Computed values

PBEsol run on NbV3 (P4/nmm) finished: B0 = 191 GPa
GAM run on FrAg2CuS2 (C2/m) finished: B0 = 11 GPa
MACE-MPA-0 (machine-learned potential) run on infinite-layer YNiO2 finished: B0 = 169 GPa
EAM (force field) run on Co2Cu5 (R-3m) finished: B0 = 140 GPa